Simulation summary

Ru2Cu2Al (space group I4/mmm) by DFT (PBE) => mass density 9.041 g/cm³, mean distance to the closest neighbouring atom 2.537 Å, length of lattice vector a 2.995 Å, unit cell dimension c 14.59 Å, ⟨d⟩ from the Ru site to its 8 NNs 2.592 Å
Co<sub>2</sub>Cd<sub>2</sub>N (space group Cmmm) by DFT (PBEsol) (remark: not the ground state) => net spin moment 0.00 μB per atom
Li4RuIrO6 (space group C2), +2.4% biaxial strain in the (010) plane by DFT (PBE) => cell volume per atom 9.5 Å³/atom
Mg<sub>6</sub>Zn<sub>2</sub>PN (space group P4/mmm) by PBE+D3 => DOS near E<sub>F</sub> (about ±0.2 eV) 0.379 states/eV per atom
La<sub>3</sub>AlGe (space group Pm-3m) by DFT (PBE) => mass density 4.574 g/cm³, mean distance to the closest neighbouring atom 3.099 Å, length of lattice vector a 5.723 Å, ⟨d⟩ from the Ge site to its 6 NNs 2.862 Å
BaSe<sub>3</sub> (space group P-42<sub>1</sub>m), +2.25% equibiaxial strain in (001) by PET-OMAD-S (machine-learned potential) (remark: without LO-TO splitting) => highest-frequency Γ mode without LO–TO splitting 237 cm^-1
GeSe, freestanding sheet, +1.5% equibiaxial in-plane strain by HSE06 hybrid DFT => electron affinity χ 3.24 eV
ScB<sub>2</sub>As<sub>3</sub> (space group P-3m1) by PBE+D3(BJ) => DOS near E<sub>F</sub> (about ±0.4 eV) 0.527 states/eV per atom
Ga<sub>2</sub>Al<sub>2</sub>PSb<sub>3</sub> (space group P-4m2) by DFT (PBEsol) => G<sub>Hill</sub> 32.43 GPa, E<sub>VRH</sub> 82.05 GPa, elastic stiffness coefficient c<sub>11</sub> 107.0 GPa, elastic stiffness coefficient c<sub>12</sub> 23.35 GPa, elastic stiffness coefficient c<sub>13</sub> 43.03 GPa
CuZnInSb<sub>2</sub> (space group Pmmm) by r2SCAN meta-GGA (remark: doubtful: it includes the strain energy of another functional's geometry) => enthalpy of formation 0.20 eV/atom
YAg2 (space group I4/mmm), on the lattice of ScAg2 by DFT (PBE) (remark: without LO-TO splitting) => highest-frequency Γ mode without LO–TO splitting 204 cm^-1
SnGe<sub>3</sub>Se<sub>3</sub>Te (space group P4/mmm) by MACE-MPA-0 (machine-learned potential) => bulk modulus B 55 GPa
InGaAl3N5 (space group R3m) by PW91 => electron band mass 0.23 m0
Hf<sub>2</sub>WMoN<sub>4</sub> (space group C2/m), P = 1.5 GPa by PET-OMAD-S (machine-learned potential) => cell volume per atom 10.7 Å³/atom
MgCd2ZnTe4 (space group I-4), -1% biaxial strain in the (001) plane by DFT (PBE) => cell volume per atom 33.7 Å³/atom
PbGeAs<sub>2</sub>, freestanding sheet by DFT (PBEsol) (remark: doubtful) => electron affinity χ 4.02 eV